DFT results

[DFT (r2SCAN)] ZrTaPd8 in Cmmm: average DOS within approximately ±0.2 eV of the Fermi level = 0.953 states/eV per atom
[mBEEF] Pt2Cu7 in P-31m, #162: average DOS within approximately ±0.2 eV of the Fermi level = 0.410 states/eV per atom
[optB88-vdW] 1T-PtS2 in P-3m1, +6.75% shear strain between [11-20] and [0001] (remark: doubtful): directionally averaged hole effective mass (harmonic mean) = 0.459 mₑ
[DFT (r2SCAN)] Ta3Si4Ge2 in C2, #5, in the V3Si4Ge2 lattice: average DOS within approximately ±0.2 eV of the Fermi level = 0.323 states/eV per atom
[PET-OMat-S (machine-learned potential)] CsMnBiCl6 in P312: C44 = 5.20 GPa, Poisson's ratio (Hill) = 0.319, polycrystalline P-wave velocity = 2.647 km/s, transverse wave speed cT in a polycrystalline solid = 1.365 km/s, Debye temperature from elastic constants = 137.8 K
[DFT-PBEsol] SrCoNi4 in P-6m2, #187, in the SrPtNi4 lattice: net spin moment = 0.6 μB per atom
[PET-MAD-S 1.6 (machine-learned potential)] NbSi2O6 in P-31m, #162, -0.75% uniaxial deformation along [0001]: mean atomic volume = 9 Å³/atom
[DFT-PBEsol] BaSrCaFeS6 in P42/mmc, #131: net spin moment = 0.3 μB per atom
[DFT (r2SCAN)] Nb3V3Fe2 in Fmmm, #69, Fmmm chemical order, 75% hetero-pairs: mean atomic volume = 14 Å³/atom
[SevenNet-0 (machine-learned potential)] Mo3Pt5 in Pbam, #55 (remark: without LO-TO splitting): highest Γ-point phonon frequency = 192 1/cm
[hybrid DFT (HSE06)] Cu2Ga2STe3 in Pc, #7, P1 chemical order, 42% hetero-pairs: density = 5.622 g/cm³, average nearest-neighbor distance = 2.458 angstrom, lattice parameter along the a axis = 7.185 angstrom, lattice constant b = 8.335 angstrom, unit-cell parameter c = 7.092 angstrom, cell angle beta (conventional cell) = 108.6 deg
[DFT (r2SCAN)] Sr2Cu2SnGe3 in Amm2, #38: mean atomic volume = 22 Å³/atom
[DFT-PBEsol] Cd3BN3 in P4/mmm, #123: density = 6.959 g/cm³, average nearest-neighbor distance = 1.894 angstrom, lattice parameter along the a axis = 3.309 angstrom, unit-cell parameter c = 8.503 angstrom, average distance from the Cd site to the atoms in its nearest-neighbour shell = 2.376 angstrom
[hybrid DFT (HSE06)] kyanite (Al2SiO5) in P-1, -1% biaxial strain in the (001) plane (remark: doubtful: a label or description may not fit the structure that was computed): calculated band-gap energy = 7.8 eV; vs measured: unstrained Al2SiO5 (kyanite, P-1): band gap = 9.4 eV (300 K, normal-incidence specular reflectance)
[r2SCAN+rVV10] PdCuIn in P-6m2, #187 (remark: doubtful: it includes the strain energy of another functional's geometry): heat of formation = -0.3 eV/atom
[DFT (r2SCAN)] Sr2HfSe4 in P21/m, #11: average electron effective mass = 0.63 mₑ
[DFT (r2SCAN)] TiAg3 in P4/nmm: average DOS within approximately ±0.2 eV of the Fermi level = 0.324 states/eV per atom
[DFT-PBEsol] InBi in P63/mmc: calculated band-gap energy = 0.0 eV
[DFT (LDA)] PuIn3 in Pm-3m, #221 (remark: not the ground state): C12 = 51.24 GPa, C44 = 52.67 GPa, maximum spin magnetic moment on a single atom = 5.042 Bohr magnetons, Poisson's ratio (Hill) = 0.251, polycrystalline P-wave velocity = 3.546 km/s, transverse wave speed cT in a polycrystalline solid = 2.046 km/s
[SOGGA] Cd6Ag2Ga in P-3m1: average DOS within approximately ±0.2 eV of the Fermi level = 0.275 states/eV per atom
[DFT (LDA)] N-Nb2O5, (001) in-plane biaxial strain of -2.4%: calculated band-gap energy = 1.9 eV; vs measured: unstrained Nb2O5 (phase not stated): band gap = 3.4 eV (approximate)
[SG4] HfZrAg in P4/nmm, #129 (remark: doubtful: it includes the strain energy of another functional's geometry): total-energy difference E − E(ordered P4/mmm) = 1.034 meV per atom
[WC] MnFePtNi in P4mm, #99 (remark: not the ground state): average DOS within approximately ±0.2 eV of the Fermi level = 1.256 states/eV per atom, average Fermi velocity = 2.230 10⁵ m/s, spin polarisation in the vicinity of the Fermi level = -67.88 %, maximum spin magnetic moment on a single atom = 3.315 Bohr magnetons
[RPA@r2SCAN] MnB2SiO6 in R-3: heat of formation = -2.6 eV/atom
[HSE06+D3] C12H14N4O2 in P21/c, #14, at 4.5 GPa: calculated band-gap energy = 4.1 eV
[DFT (r2SCAN)] NbCo4Ti5 in P4/mmm: net spin moment = 0.3 μB per atom
[TASK] FrCrSe2 in R-3m, #166: directionally averaged hole effective mass (harmonic mean) = 0.735 mₑ, maximum spin magnetic moment on a single atom = 3.583 Bohr magnetons
[PBEsol+DMFT] MnPd4 in P-1, #2, +1% axial strain along [010] at fixed cross-section: highest long-lived on-site d-electron moment in the paramagnetic (PM) phase = 4.155 Bohr magnetons, largest instantaneous d-shell moment m_inst = 4.226 Bohr magnetons
[LAK] Cs2KRbMg2Cd2Sb4 in Fmm2, #42, +2.4% axial strain along [100] at fixed cross-section: directionally averaged hole effective mass (harmonic mean) = 0.410 mₑ
[hybrid DFT (HSE06)] Ca2LaPt2PdSn3 in Amm2, #38: mean atomic volume = 23 Å³/atom
[DFT (r2SCAN)] TiMnCoPt in Pmmm, #47 (remark: doubtful: it relaxed to a cell whose proportions differ from the given one's by over 8%): lowest ω_opt(Γ) (< 0 if imaginary) = 136.1 1/cm
[TASK] ScBr2I in C2/m, #12, ε_biax = +2.4% in the (001) plane, all other strains zero: calculated direct gap Eg,dir = 3.607 eV